DFT results

| Crystal | Symmetry | System | Functional | Result |
|---|---|---|---|---|
| As<sub>2</sub>BiSb | R3m | germanium atom occupying an antimony lattice site, 1 in 7 | HISS | N(E) within ~0.4 eV of E<sub>F</sub> 0.114 states/eV per atom |
| CrMnV<sub>4</sub> | P4/mmm | - | PBEsol | N(E) within ~0.4 eV of E<sub>F</sub> 0.880 states/eV per atom |
| GaIn<sub>5</sub>P<sub>2</sub>Sb<sub>4</sub> | Cm | neutral interstitial copper atom, 24-atom cell | r2SCAN+SOC | N(E) within ~0.4 eV of E<sub>F</sub> 0.158 states/eV per atom |
| Cl<sub>2</sub>Cu<sub>3</sub>SSe | C2 | - | PBEsol | N(E) within ~0.4 eV of E<sub>F</sub> 0.823 states/eV per atom; formation energy referenced to the I213 phases of Cu<sub>3</sub>Se<sub>2</sub>Cl<sub>2</sub> and Cu<sub>3</sub>S<sub>2</sub>Cl<sub>2</sub> -0.637 meV per atom |